Mg$_4$Te$_3$Se (Pmm2, orthorhombic) was studied in PBEsol, where its calculated E$_{gap}$ equals 2.0 eV. AuSe2 (P63/mmc) was studied in r2SCAN+SOC, where its volume per atom equals 24 Å3/atom. Within PBEsol, CoSiN2 (P63/mmc) is found to have a stiffness matrix element C33 of 671.7 GPa, a stiffness matrix element C44 of 113.6 GPa, a ν$_{VRH}$ of 0.325, a longitudinal wave speed c$_L$ in a polycrystal of 8.460 km s⁻¹, a transverse elastic wave velocity in the polycrystal of 4.311 km s⁻¹ and a Debye temperature Θ$_D$ from the average sound velocity of 682.2 K. BaPtS (P6$_3$/mmc, hexagonal) was studied in mTASK, where its D(E) averaged from about 0.2 eV below to about 0.2 eV above E$_F$ equals 0.047 states/eV per atom. Within r2SCAN+rVV10, SnZr$_2$Se$_3$Te$_3$ (Cm, monoclinic) is found to have a density ρ of 5.828 g cm⁻³, a mean nearest-neighbor separation of 2.749 angstrom, an a-axis length of 14.75 angstrom, a lattice parameter b of 3.872 angstrom, a unit cell dimension c of 9.592 angstrom and a lattice parameter β (conventional cell) of 106.7 deg. Within r2SCAN+D3(BJ)-ATM, CaZrSi2O7 (C2) (remark: doubtful: it includes the strain energy of another functional's geometry) is found to have a formation enthalpy of -3.4 eV/atom. Na$_2$In$_3$Cl$_5$ (C2/m, monoclinic) was studied in r2SCAN+SOC (remark: doubtful), where its m$_e$* equals 0.39 m_0. Within rVV10, SnGeO$_2$ (P4mm, tetragonal) (-3% equibiaxial strain in (001)) is found to have a calculated smallest direct gap of 2.077 eV. Cu$_2$In$_3$ (P$\bar{3}$m1, trigonal) was studied in PBEsol, where its volume per atom equals 19 Å3/atom. Within DD-PBE0, KAsF$_6$ (potassium hexafluoroarsenate) (R$\bar{3}$, rhombohedral) (uniaxial strain ε = +1.5% along [0001]) is found to have a calculated E$_{gap}$ of 12.4 eV. Be$_4$Te$_3$Se (Amm2, orthorhombic) was studied in HSE06, where its volume per atom equals 22 Å3/atom. Ta7NbPt2 (Amm2) was studied in MACE-MPA-0 (machine-learned potential), where its arithmetic mean of the Voigt and Reuss shear moduli equals 57.78 GPa, its Young's modulus (Voigt–Reuss–Hill average) equals 158.4 GPa, its ω$_{max}$(Γ) of the simulation cell equals 184.1 cm⁻¹, its ΔH$_{mix}$ relative to Nb$_4$Pt (Fmmm) and Ta$_4$Pt (Fmmm) equals -0.792 meV/atom, its ν$_{VRH}$ equals 0.371 and its longitudinal wave speed c$_L$ in a polycrystal equals 4.130 km s⁻¹. Within PET-MAD-S 1.6+D3(BJ) (machine-learned potential), Na$_2$LiBi (P6$_3$/mmc, hexagonal) is found to have a bulk modulus B of 22 GPa. 1T-VS2 (P-3m1) (+1.2% uniaxial strain along [11-20]) was studied in rVV10, where its D(E) averaged from about 0.2 eV below to about 0.2 eV above E$_F$ equals 0.542 states/eV per atom, its mean carrier speed at the Fermi energy equals 2.965 10⁵ m/s, its spin polarization ratio near the Fermi energy equals 3.83 %, its maximum site-projected spin moment equals 0.634 μ_B, its strain energy E$_s$ equals 0.917 meV/atom and its σ (uniaxial, tension positive) equals 1.456 GPa. Within HSE06+D3(BJ), ScV$_3$O$_4$Br$_4$ (Fmm2, orthorhombic) is found to have a net spin moment of 0.5 μ_B/atom. Within r2SCAN, MgCd$_3$HgSe$_5$ (R3m, rhombohedral) is found to have a density ρ of 5.581 g cm⁻³, a mean nearest-neighbor separation of 2.633 angstrom, an a-axis length of 4.321 angstrom, a unit cell dimension c of 52.82 angstrom and an average Se-site bond length (4 nearest neighbors) of 2.645 angstrom. Within r2SCAN, KLaTi2O6 (C2/m) (-2% uniaxial strain along [010]) is found to have a calculated E$_{gap}$ of 3.9 eV. Within r2SCAN, Pb$_4$SeTe$_3$ (R$\bar{3}$m, rhombohedral) is found to have a volume per atom of 33 Å3/atom. CsTiO$_6$I (P312, trigonal) was studied in DSH, where its calculated E$_{gap}$ equals 5.7 eV. Within r2SCAN+SOC, W$_4$AuSnC$_2$ (P$\bar{6}$m2, hexagonal) is found to have a formation enthalpy of 0.3 eV/atom. K2NaLiSSe (Pmm2) (+0.5% biaxial strain in the (100) plane) was studied in PET-MAD-S 1.6+D3(BJ) (machine-learned potential), where its volume per atom equals 25 Å3/atom. Within rMS-RPBEl, BaSrCa$_2$Li (P4/mmm, tetragonal) is found to have a calculated E$_{gap}$ of 0.0 eV. Within r2SCAN+D3(BJ), Ge$_2$AsPSe$_2$ (P$\bar{1}$, triclinic) is found to have an average distance d$_{avg}$ from P to the 3 nearest atoms of 2.363 angstrom. alpha-boron ((0001) biaxial strain, ε$_∥$ = +2.4%, ε$_⊥$ = 0) was studied in HSE06, where its calculated smallest direct gap equals 2.997 eV. As measured, B (amorphous) has a smallest direct gap of 2.08 eV (298 K, onset of direct absorption, tentative assignment, 0.37 um film, optical absorption). Within SG4, CuGa$_3$P$_2$Se$_2$ (P$\bar{4}$m2, tetragonal) is found to have a Debye temperature Θ$_D$ from the average sound velocity of 335.8 K. Hf$_2$AsTe$_2$ (C2/m, monoclinic) was studied in r2SCAN+D3(BJ), where its volume per atom equals 26 Å3/atom. Within PBEsol, NaLiZrF$_6$ (P312, trigonal) is found to have an arithmetic mean of the Voigt and Reuss shear moduli of 26.55 GPa, a Young's modulus (Voigt–Reuss–Hill average) of 67.63 GPa, an ω$_{max}$(Γ) of the simulation cell of 568.5 cm⁻¹, a ΔH$_{mix}$ relative to Na$_2$ZrF$_6$ (P$\bar{3}$1m) and Li$_2$ZrF$_6$ (P$\bar{3}$1m) of 13.23 meV/atom, a ν$_{VRH}$ of 0.274 and a longitudinal wave speed c$_L$ in a polycrystal of 4.958 km s⁻¹. RbSnAs (R3m, rhombohedral) was studied in r2SCAN, where its volume per atom equals 34 Å3/atom. Within PBEsol, HfTi$_3$Mo$_2$Pt$_2$ (I4mm, tetragonal) is found to have a volume per atom of 16 Å3/atom. Sr4O3 (P-43m) was studied in PBEsol (remark: doubtful: two programs disagree under PBEsol), where its ω$_{max}$(Γ) of the simulation cell equals 358.1 cm⁻¹. Within HSE03, YScIn$_2$N$_4$ (Cm, monoclinic) is found to have a calculated E$_{gap}$ of 1.9 eV. Within PBEsol, MoPt$_3$ (I4/mmm, tetragonal) (remark: without LO-TO splitting) is found to have a maximum zone-center phonon frequency (no LO-TO splitting) of 185 cm⁻¹.